Computed values

## TiSn3S8 (space group R-3m), neutral Sn interstitial, 24-atom cell, from the pure elements
BLYP results
remark: doubtful: it includes the strain energy of another functional's geometry
formation energy: 0.56 eV

## Zn4GeSiO8 (space group I-4), neutral Zn vacancy, 28-atom cell, from the pure elements
vdW-DF2 results
remark: doubtful: it includes the strain energy of another functional's geometry
formation energy: 6.44 eV

## hexagonal Ta$_5$Si$_3$ (space group No. 193), neutral Si vacancy, 32-atom simulation cell, Ta-rich chemical potentials
GGA-PBEsol results
formation energy: 2.28 eV

## Fe$_4$NiCo$_3$ (space group No. 229), neutral Ni vacancy, 32-atom cell, μ$_i$ = μ$_i$(pure element)
SevenNet-0 (machine-learned potential) results
formation energy: 0.99 eV

## Al$_2$In$_3$P$_5$ (space group No. 44), neutral P vacancy (site 1 of 3), 30-atom cell, μ$_i$ = μ$_i$(pure element)
MACE-MPA-0 (machine-learned potential) results
formation energy: 2.23 eV

## Al$_4$Se$_3$S (space group No. 156), neutral Al interstitial, 32-atom cell, μ$_i$ = μ$_i$(pure element)
PBE+D3(BJ) results
formation energy: 1.99 eV

## WNbS$_2$Se$_2$ (space group No. 156), neutral W vacancy, 24-atom cell, μ$_i$ = μ$_i$(pure element)
PET-OMat-S (machine-learned potential) results
remark: doubtful: it includes the strain energy of another functional's geometry
formation energy: 4.83 eV

## AlGaSc$_2$O$_6$ (space group No. 146), neutral Al vacancy, 40-atom cell, μ$_i$ = μ$_i$(pure element)
SevenNet-0 (machine-learned potential) results
formation energy: 12.04 eV

## Mo$_2$W$_2$SSe$_7$ (space group No. 156), neutral S antisite on the W site (site 2 of 2), 36-atom cell, μ$_i$ = μ$_i$(pure element)
PBE+D3(BJ) results
formation energy: 4.39 eV

## CuPt-ordered Ga$_2$AsSb, neutral As antisite on the Sb site, 28-atom cell, μ$_i$ = μ$_i$(pure element)
SevenNet-0 (machine-learned potential) results
formation energy: -0.45 eV

## Zr$_6$CN$_5$ (space group No. 164), neutral Zr vacancy (site 3 of 3), 36-atom cell, μ$_i$ = μ$_i$(pure element)
GGA-PBEsol results
remark: doubtful
formation energy: 3.71 eV

## ZrHfAl$_4$C$_5$ (space group No. 160), neutral Hf antisite on the Al site (site 1 of 4), 33-atom cell, μ$_i$ = μ$_i$(pure element)
GGA-PBEsol results
remark: doubtful: it includes the strain energy of another functional's geometry
formation energy: -0.54 eV

## TiNbB2 (space group Amm2), neutral B vacancy (site 2 of 2), 28-atom cell, from the pure elements
PET-MAD-S 1.6 (machine-learned potential) results
formation energy: 3.18 eV

## cubic SnP, neutral O in an interstitial position, 32-atom cell, μ$_i$ = μ$_i$(pure element)
SevenNet-0 (machine-learned potential) results
formation energy: -1.07 eV

## Zn$_2$CdMgO$_4$ (space group No. 156), neutral O vacancy (next to 1 Cd and 3 Zn), 32-atom cell, μ$_i$ = μ$_i$(pure element)
GGA-PBEsol results
formation energy: 3.44 eV

## B$_2$NP (space group No. 160), neutral B vacancy (next to 3 N and 1 P), 28-atom cell, μ$_i$ = μ$_i$(pure element)
r²SCAN results
remark: doubtful
formation energy: 1.06 eV

## ZrHfSi$_2$O$_8$ (space group No. 119), neutral Hf antisite on the Si site (site 2 of 2), 36-atom cell, μ$_i$ = μ$_i$(pure element)
MACE-MPA-0 (machine-learned potential) results
formation energy: 1.12 eV

## Ag$_2$SrSi$_2$ (space group No. 139), neutral Si vacancy, 25-atom cell, μ$_i$ = μ$_i$(pure element)
GGA-PBE results
remark: doubtful: it includes the strain energy of another functional's geometry
formation energy: 1.47 eV

## GeSi$_4$C$_4$Sn (space group No. 156), neutral Ge antisite on the Si site (site 2 of 4), 30-atom cell, μ$_i$ = μ$_i$(pure element)
LDA results
remark: doubtful: it includes the strain energy of another functional's geometry
formation energy: 0.90 eV

## In2GaAlO6 (space group P-6m2), neutral O vacancy (next to 1 Ga and 3 In), 30-atom cell, from the pure elements
GGA-PBEsol results
formation energy: 4.45 eV

## Al$_5$Co$_2$ (space group No. 194), neutral Co vacancy (12-fold site), 28-atom simulation cell, Al-rich chemical potentials
LAK results
remark: doubtful: it includes the strain energy of another functional's geometry
formation energy: 0.82 eV

## WSeS (space group P-6m2), neutral W vacancy (next to 6 Se), 24-atom cell, from the pure elements
PBE+D3(BJ) results
formation energy: 4.75 eV

## Ga$_2$In$_2$Se$_3$Te (space group No. 156), neutral In antisite on the Ga site (next to 1 In and 3 Se), 32-atom cell, μ$_i$ = μ$_i$(pure element)
vdW-DF-C09 results
formation energy: 0.05 eV

## BN (space group No. 187), neutral B vacancy (site 2 of 2), 36-atom simulation cell, N-rich chemical potentials
rev-vdW-DF2 results
formation energy: 7.26 eV

## Ge$_2$Si$_7$C$_3$ (space group No. 8), neutral Ge antisite on the C site (site 1 of 3), 36-atom cell, μ$_i$ = μ$_i$(pure element)
MS2 results
remark: doubtful: it includes the strain energy of another functional's geometry
formation energy: -1.08 eV

## AlGaAu (space group No. 119), neutral Al antisite on the Ga site, in-plane strain: +4.5% biaxial, plane: (001), cell size: 24 atoms, μ$_i$ = μ$_i$(pure element)
GGA-PBEsol results
formation energy: -0.28 eV

## VNb$_2$Ta$_3$N$_6$ (space group No. 143), neutral Nb vacancy (3-fold site), 36-atom cell, μ$_i$ = μ$_i$(pure element)
GGA-PBE results
formation energy: 4.54 eV

## BeZn3S4 (space group R3m), neutral Zn-on-Be antisite, 32-atom cell, from the pure elements
r²SCAN results
formation energy: 0.19 eV

## Si$_2$CGe (space group No. 8), neutral Ge vacancy (site 2 of 3), 24-atom cell, μ$_i$ = μ$_i$(pure element)
GGA-PBEsol results
formation energy: 0.25 eV

## C15 Al$_2$Ce, neutral Ce vacancy, 24-atom simulation cell, Al-rich chemical potentials
GGA-PBEsol results
formation energy: 0.89 eV

## MoW (space group No. 65), neutral Mo vacancy, 32-atom simulation cell, Mo-rich chemical potentials
GGA-PBE results
formation energy: 3.07 eV

## In2AlNP2 (space group P3m1), neutral P-on-N antisite, 24-atom cell, from the pure elements
GGA-PBEsol results
formation energy: -0.79 eV